DFT results

Mg30MnCrO32 (P4/mmm)
functional: r2SCAN+U
ab-plane effective electron mass: 22 mₑ

PaTl2Cl6 (P21/c, #14)
functional: r2SCAN+rVV10
me* along b: 21 mₑ
electron effective mass along a: 21 mₑ

C10H18Cl2N2O4Zn (C2/c)
functional: r2SCAN+rVV10
me* (3° from [100]): 1.6 mₑ
effective electron mass at 3° to the ab-plane normal: 1.9 mₑ
me* along b: 2.4 mₑ

PuNpNa2Cl8 (P2/m, #10)
functional: r2SCAN+rVV10
me* along b: 47 mₑ

Zr4EuSr3O12 (Pm, #6)
functional: r2SCAN
me* along b: 0.66 mₑ
electron effective mass me* at 7° to [101]: 0.85 mₑ
electron effective mass me* at 8° to [10−1]: 1.1 mₑ

HgTbKBr6 (P-31c, #163)
functional: r2SCAN+rVV10
ab-plane effective electron mass: 0.80 mₑ
c-axis electron effective mass: 4.8 mₑ

AuLa3O6 (P2/m, #10)
functional: r2SCAN
me* along b: 0.73 mₑ
electron effective mass me* at 21° to [10−1]: 1.7 mₑ
electron effective mass me* at 10° to [101]: 4.5 mₑ

FeCaP2O7 (P-1, #2)
functional: r2SCAN+U
effective electron mass at 14° to the ab-plane normal: 13 mₑ
conduction-band effective mass 15° off the bc-plane normal: 16 mₑ
me* at 2° from b: 28 mₑ

HfCe3Li3S8 (R-3m, #166)
functional: r2SCAN
ab-plane effective electron mass: 0.61 mₑ
c-axis electron effective mass: 1.4 mₑ

AtI (Cmcm, #63)
functional: r2SCAN+rVV10
me* along b: 0.72 mₑ
c-axis electron effective mass: 0.76 mₑ
electron effective mass along a: 2.7 mₑ

TiGeVO6 (P42nm, #102)
functional: r2SCAN+U
ab-plane effective electron mass: 8.3 mₑ

MgLa6Ge2S14 (P3, #143)
functional: r2SCAN
ab-plane effective electron mass: 1.6 mₑ
c-axis electron effective mass: 0.70 mₑ

Tl2S (P31m, #157)
functional: r2SCAN+rVV10
ab-plane effective electron mass: 0.55 mₑ
c-axis electron effective mass: 0.43 mₑ

Tm2O3 (C2/m)
functional: r2SCAN
electron effective mass me* at 20° to [10−1]: 0.81 mₑ
me* along b: 1.0 mₑ
electron effective mass me* at 8° to [101]: 1.5 mₑ

C17H11CoN3O4 (Pc, #7)
functional: r2SCAN+rVV10
electron effective mass me* at 21° to [101]: 14 mₑ
electron effective mass me* at 9° to [10−1]: 36 mₑ

Rb2GeCl5F (I4mm)
functional: r2SCAN+rVV10
ab-plane effective electron mass: 0.55 mₑ
c-axis electron effective mass: 0.67 mₑ

AgAc4LiO8 (Cmmm, #65)
functional: r2SCAN
electron effective mass along a: 0.78 mₑ
c-axis electron effective mass: 0.78 mₑ

SrBaSiO4 (P212121, #19)
functional: r2SCAN
electron effective mass along a: 0.49 mₑ
c-axis electron effective mass: 0.50 mₑ
me* along b: 0.86 mₑ

C17H9F4N (P-1)
functional: r2SCAN+rVV10
me* at 3° from b: 7.1 mₑ
electron effective mass me* at 25° to [101]: 32 mₑ
electron effective mass me* at 21° to [10−1]: 49 mₑ

In2FeO4 (I41/amd, #141)
functional: r2SCAN+U
ab-plane effective electron mass: 0.27 mₑ
c-axis electron effective mass: 0.26 mₑ

UHg3Ag2S6 (C2/m, #12)
functional: r2SCAN+rVV10
effective electron mass at 6° to the c direction: 27 mₑ

CaTlNaO3 (P21/m, #11)
functional: r2SCAN
conduction-band effective mass 5° off the bc-plane normal: 0.30 mₑ
me* along b: 0.33 mₑ
effective electron mass at 5° to the c direction: 0.40 mₑ

C24H22K2O12P4 (P-1, #2)
functional: r2SCAN+rVV10
electron effective mass along a: 3.7 mₑ

TlS2AtO8 (C2/m, #12)
functional: r2SCAN
me* along b: 0.79 mₑ
effective electron mass at 8° to the c direction: 5.0 mₑ